DFT results

non-crystalline In-Zn oxide of metal composition In:Zn = 2:1, In atom (bonded to 6 O at 2.09 to 2.34 Å), quenched sample no. 6, free of defects by r2SCAN with semicore states (remark: such values missed their lab check, which had only other elements; a learned potential made the glass) => ¹¹⁵In NMR quadrupolar coupling parameter C_Q -159 MHz